Calculated properties

According to DFT-r2SCAN, t-LaVO4 has a rms displacement along one axis at 0 K (La) of 0.033 Å, a rms displacement along one axis at 0 K (V) of 0.038 Å and a rms displacement along one axis at 0 K (O) of 0.063 Å.
According to r²SCAN+U, FeScIn2O6 (No. 146) has a rms displacement along one axis at 0 K (Fe) of 0.038 Å, a rms displacement along one axis at 0 K (Sc) of 0.040 Å, a rms displacement along one axis at 0 K (In) of 0.033 Å and a rms displacement along one axis at 0 K (O) of 0.054 Å.
At the DFT-r2SCAN level, Ba3Bi2RuO9 (No. 2) shows a rms displacement along one axis at 0 K (Ba) of 0.040 Å, a rms displacement along one axis at 0 K (Bi) of 0.030 Å, a rms displacement along one axis at 0 K (Ru) of 0.031 Å and a rms displacement along one axis at 0 K (O) of 0.069 Å.
At the DFT-r2SCAN level, α-LiAlO2 (R-3m) shows a rms displacement along one axis at 0 K (Li) of 0.084 Å, a rms displacement along one axis at 0 K (Al) of 0.041 Å and a rms displacement along one axis at 0 K (O) of 0.049 Å.
According to DFT-r2SCAN, Ta4NiP (No. 124) has a rms displacement along one axis at 0 K (Ta) of 0.028 Å, a rms displacement along one axis at 0 K (Ni) of 0.035 Å and a rms displacement along one axis at 0 K (P) of 0.042 Å.
According to DFT-r2SCAN, CaIn (I4/mmm) has a rms displacement along one axis at 0 K (Ca) of 0.056 Å and a rms displacement along one axis at 0 K (In) of 0.045 Å.
According to DFT-r2SCAN, Ca2CuZn2As3 (No. 194) has a rms displacement along one axis at 0 K (Ca) of 0.052 Å, a rms displacement along one axis at 0 K (Cu) of 0.047 Å, a rms displacement along one axis at 0 K (Zn) of 0.048 Å and a rms displacement along one axis at 0 K (As) of 0.042 Å.
At the DFT-r2SCAN level, FeSi (Pm-3m) shows a rms displacement along one axis at 0 K (Fe) of 0.035 Å and a rms displacement along one axis at 0 K (Si) of 0.043 Å.
At the DFT-r2SCAN level, SrMn2AsP (No. 107) shows a rms displacement along one axis at 0 K (Sr) of 0.048 Å, a rms displacement along one axis at 0 K (Mn) of 0.046 Å, a rms displacement along one axis at 0 K (As) of 0.043 Å and a rms displacement along one axis at 0 K (P) of 0.052 Å.
At the DFT-r2SCAN level, Ti6O (No. 162) shows a rms displacement along one axis at 0 K (Ti) of 0.043 Å and a rms displacement along one axis at 0 K (O) of 0.052 Å.
At the DFT-r2SCAN level, SrP3 (No. 12) shows a rms displacement along one axis at 0 K (Sr) of 0.045 Å and a rms displacement along one axis at 0 K (P) of 0.052 Å.
According to r²SCAN+rVV10, Eu3As2S8 (R-3c) has a rms displacement along one axis at 0 K (Eu) of 0.043 Å, a rms displacement along one axis at 0 K (As) of 0.044 Å and a rms displacement along one axis at 0 K (S) of 0.059 Å.